In₅Al [I4/mcm, #140] was studied in DFT-r2SCAN, where its interband ε2 (0.5 eV) equals 165, its interband ε2 (0.75 eV) equals 119, its interband ε2 (1 eV) equals 85, its interband ε2 (1.25 eV) equals 60, its interband ε2 (1.5 eV) equals 40 and its interband ε2 (2 eV) equals 20.

Ni2Rh5Pt [I4/mmm] was studied in DFT-r2SCAN, where its interband ε2 (0.5 eV) equals 137, its interband ε2 (0.75 eV) equals 91, its interband ε2 (1 eV) equals 66, its interband ε2 (1.25 eV) equals 50, its interband ε2 (1.5 eV) equals 45 and its interband ε2 (2 eV) equals 28.